Computed values

## rhombohedral Zn₁₂Pd₅Ca₂ in R3̄m
r2SCAN meta-GGA results
mean atoms-in-molecules (AIM) basin volume for Ca: 14.2 Å^3
mean atoms-in-molecules (AIM) basin volume for Pd: 17.8 Å^3
mean atoms-in-molecules (AIM) basin volume for Zn: 16.0 Å^3

## gudmundite (FeSbS)
r2SCAN meta-GGA results
mean atoms-in-molecules (AIM) basin volume for Fe: 10.7 Å^3
mean atoms-in-molecules (AIM) basin volume for Sb: 20.9 Å^3
mean atoms-in-molecules (AIM) basin volume for S: 17.7 Å^3

## rhombohedral ZrScAs₂ in R3̄m
r2SCAN meta-GGA results
mean atoms-in-molecules (AIM) basin volume for Sc: 11.0 Å^3
mean atoms-in-molecules (AIM) basin volume for Zr: 14.4 Å^3
mean atoms-in-molecules (AIM) basin volume for As: 27.9 Å^3

## monoclinic Sn₂Au₃Ti₄ in C2/m
r2SCAN meta-GGA results
mean atoms-in-molecules (AIM) basin volume for Ti: 11.9 Å^3
mean atoms-in-molecules (AIM) basin volume for Au: 23.4 Å^3
mean atoms-in-molecules (AIM) basin volume for Sn: 22.0 Å^3

## Ba2Au4Ga3Ge in P-4m2
r2SCAN meta-GGA results
mean atoms-in-molecules (AIM) basin volume for Ba: 25.3 Å^3
mean atoms-in-molecules (AIM) basin volume for Au: 26.6 Å^3
mean atoms-in-molecules (AIM) basin volume for Ga: 17.2 Å^3
mean atoms-in-molecules (AIM) basin volume for Ge: 19.9 Å^3

## orthorhombic H₂O in Cmc2₁
r²SCAN+rVV10 results
mean atoms-in-molecules (AIM) basin volume for H: 1.7 Å^3
mean atoms-in-molecules (AIM) basin volume for O: 19.5 Å^3

## Zr2TiZnN in P4/mmm
r2SCAN meta-GGA results
mean atoms-in-molecules (AIM) basin volume for Zr: 16.1 Å^3
mean atoms-in-molecules (AIM) basin volume for Ti: 13.1 Å^3
mean atoms-in-molecules (AIM) basin volume for Zn: 23.7 Å^3
mean atoms-in-molecules (AIM) basin volume for N: 12.2 Å^3

## rhombohedral PtBaH₆ in R3̄m
r2SCAN meta-GGA results
mean atoms-in-molecules (AIM) basin volume for Ba: 26.2 Å^3
mean atoms-in-molecules (AIM) basin volume for Pt: 21.1 Å^3
mean atoms-in-molecules (AIM) basin volume for H: 8.0 Å^3

## tetragonal Au₇Mn in I4/mmm
r2SCAN meta-GGA results
mean atoms-in-molecules (AIM) basin volume for Mn: 11.0 Å^3
mean atoms-in-molecules (AIM) basin volume for Au: 18.2 Å^3

## monoclinic In₃Nb₂Ti₄N₃ in C2/c
r2SCAN meta-GGA results
mean atoms-in-molecules (AIM) basin volume for Ti: 10.2 Å^3
mean atoms-in-molecules (AIM) basin volume for Nb: 15.3 Å^3
mean atoms-in-molecules (AIM) basin volume for In: 23.6 Å^3
mean atoms-in-molecules (AIM) basin volume for N: 11.2 Å^3

## orthorhombic TiHfSb in Pnma
r2SCAN meta-GGA results
mean atoms-in-molecules (AIM) basin volume for Hf: 17.7 Å^3
mean atoms-in-molecules (AIM) basin volume for Ti: 13.6 Å^3
mean atoms-in-molecules (AIM) basin volume for Sb: 29.2 Å^3

## orthorhombic InNi₂Tm₂ in Cmmm
r2SCAN meta-GGA results
mean atoms-in-molecules (AIM) basin volume for Tm: 16.0 Å^3
mean atoms-in-molecules (AIM) basin volume for Ni: 17.7 Å^3
mean atoms-in-molecules (AIM) basin volume for In: 29.3 Å^3

## triclinic Ag₂BaGeTeS₃ in P1
r²SCAN+rVV10 results
mean atoms-in-molecules (AIM) basin volume for Ag: 21.5 Å^3
mean atoms-in-molecules (AIM) basin volume for Ba: 26.9 Å^3
mean atoms-in-molecules (AIM) basin volume for Ge: 14.0 Å^3
mean atoms-in-molecules (AIM) basin volume for Te: 36.5 Å^3
mean atoms-in-molecules (AIM) basin volume for S: 27.5 Å^3

## cubic ZnCu₅O₈ in F4̄3m
r2SCAN meta-GGA results
mean atoms-in-molecules (AIM) basin volume for Cu: 8.1 Å^3
mean atoms-in-molecules (AIM) basin volume for Zn: 10.4 Å^3
mean atoms-in-molecules (AIM) basin volume for O: 11.1 Å^3

## tetragonal ULuBa₂O₆ in I4/m
r²SCAN+U results
mean atoms-in-molecules (AIM) basin volume for Ba: 23.6 Å^3
mean atoms-in-molecules (AIM) basin volume for Lu: 11.6 Å^3
mean atoms-in-molecules (AIM) basin volume for U: 14.9 Å^3
mean atoms-in-molecules (AIM) basin volume for O: 14.6 Å^3

## monoclinic ZnSr₂Ge₂ in C2/m
r2SCAN meta-GGA results
mean atoms-in-molecules (AIM) basin volume for Sr: 20.5 Å^3
mean atoms-in-molecules (AIM) basin volume for Zn: 20.3 Å^3
mean atoms-in-molecules (AIM) basin volume for Ge: 32.4 Å^3

## Ta3Al2N in P4132
r2SCAN meta-GGA results
mean atoms-in-molecules (AIM) basin volume for Ta: 16.6 Å^3
mean atoms-in-molecules (AIM) basin volume for Al: 13.1 Å^3
mean atoms-in-molecules (AIM) basin volume for N: 10.0 Å^3

## HfFeP in Pnma
r2SCAN meta-GGA results
mean atoms-in-molecules (AIM) basin volume for Hf: 13.0 Å^3
mean atoms-in-molecules (AIM) basin volume for Fe: 11.8 Å^3
mean atoms-in-molecules (AIM) basin volume for P: 17.3 Å^3

## monoclinic Sr₂SnO₈H₈ in P2₁/c
r²SCAN+rVV10 results
mean atoms-in-molecules (AIM) basin volume for Sr: 17.2 Å^3
mean atoms-in-molecules (AIM) basin volume for Sn: 9.8 Å^3
mean atoms-in-molecules (AIM) basin volume for O: 16.1 Å^3
mean atoms-in-molecules (AIM) basin volume for H: 2.1 Å^3

## NaCaAlSi2O7 in P21
r2SCAN meta-GGA results
mean atoms-in-molecules (AIM) basin volume for Na: 8.9 Å^3
mean atoms-in-molecules (AIM) basin volume for Ca: 11.9 Å^3
mean atoms-in-molecules (AIM) basin volume for Al: 3.5 Å^3
mean atoms-in-molecules (AIM) basin volume for Si: 2.8 Å^3
mean atoms-in-molecules (AIM) basin volume for O: 16.7 Å^3

## hexagonal Ni₁₂Zr₂P₇ in P6̄
r2SCAN meta-GGA results
mean atoms-in-molecules (AIM) basin volume for Zr: 13.0 Å^3
mean atoms-in-molecules (AIM) basin volume for Ni: 10.3 Å^3
mean atoms-in-molecules (AIM) basin volume for P: 14.0 Å^3

## orthorhombic CdHg₂Te₂Se in Cmc2₁
r²SCAN+rVV10 results
mean atoms-in-molecules (AIM) basin volume for Hg: 29.0 Å^3
mean atoms-in-molecules (AIM) basin volume for Cd: 23.7 Å^3
mean atoms-in-molecules (AIM) basin volume for Te: 40.2 Å^3
mean atoms-in-molecules (AIM) basin volume for Se: 33.4 Å^3

## tetragonal AlIn₄Hf₁₅ in P4/mmm
r2SCAN meta-GGA results
mean atoms-in-molecules (AIM) basin volume for Hf: 19.9 Å^3
mean atoms-in-molecules (AIM) basin volume for In: 26.1 Å^3
mean atoms-in-molecules (AIM) basin volume for Al: 21.6 Å^3

## CuMoTeO6 in P21212
r²SCAN+U+rVV10 results
mean atoms-in-molecules (AIM) basin volume for Cu: 9.1 Å^3
mean atoms-in-molecules (AIM) basin volume for Mo: 10.1 Å^3
mean atoms-in-molecules (AIM) basin volume for Te: 15.6 Å^3
mean atoms-in-molecules (AIM) basin volume for O: 13.4 Å^3

## orthorhombic Sn₃Au₈Sr₃ in Pnnm
r2SCAN meta-GGA results
mean atoms-in-molecules (AIM) basin volume for Sr: 18.6 Å^3
mean atoms-in-molecules (AIM) basin volume for Au: 25.6 Å^3
mean atoms-in-molecules (AIM) basin volume for Sn: 22.0 Å^3

## monoclinic BeRbCsF₄ in P2₁/m
r2SCAN meta-GGA results
mean atoms-in-molecules (AIM) basin volume for Cs: 36.9 Å^3
mean atoms-in-molecules (AIM) basin volume for Rb: 24.1 Å^3
mean atoms-in-molecules (AIM) basin volume for Be: 1.3 Å^3
mean atoms-in-molecules (AIM) basin volume for F: 16.8 Å^3

## tetragonal GaIn₄Mg₃Ba₂ in P4̄m2
r2SCAN meta-GGA results
mean atoms-in-molecules (AIM) basin volume for Ba: 30.3 Å^3
mean atoms-in-molecules (AIM) basin volume for Mg: 10.1 Å^3
mean atoms-in-molecules (AIM) basin volume for In: 41.9 Å^3
mean atoms-in-molecules (AIM) basin volume for Ga: 27.6 Å^3

## orthorhombic Y₅Ge₂Bi₂ in Cmce
r²SCAN+rVV10 results
mean atoms-in-molecules (AIM) basin volume for Y: 17.6 Å^3
mean atoms-in-molecules (AIM) basin volume for Ge: 33.2 Å^3
mean atoms-in-molecules (AIM) basin volume for Bi: 44.6 Å^3

## monoclinic GaSc₄Te₃ in P2/c
r2SCAN meta-GGA results
mean atoms-in-molecules (AIM) basin volume for Sc: 12.6 Å^3
mean atoms-in-molecules (AIM) basin volume for Ga: 32.7 Å^3
mean atoms-in-molecules (AIM) basin volume for Te: 38.2 Å^3

## tetragonal ZrScN₂ in P4/mmm
r2SCAN meta-GGA results
mean atoms-in-molecules (AIM) basin volume for Sc: 8.8 Å^3
mean atoms-in-molecules (AIM) basin volume for Zr: 11.2 Å^3
mean atoms-in-molecules (AIM) basin volume for N: 13.3 Å^3

## tetragonal MnMgAs in P4/nmm
r2SCAN meta-GGA results
mean atoms-in-molecules (AIM) basin volume for Mg: 6.4 Å^3
mean atoms-in-molecules (AIM) basin volume for Mn: 14.4 Å^3
mean atoms-in-molecules (AIM) basin volume for As: 31.1 Å^3

## C15H15NO3 in P21
r²SCAN+rVV10 results
mean atoms-in-molecules (AIM) basin volume for C: 9.2 Å^3
mean atoms-in-molecules (AIM) basin volume for H: 6.3 Å^3
mean atoms-in-molecules (AIM) basin volume for O: 17.2 Å^3
mean atoms-in-molecules (AIM) basin volume for N: 10.4 Å^3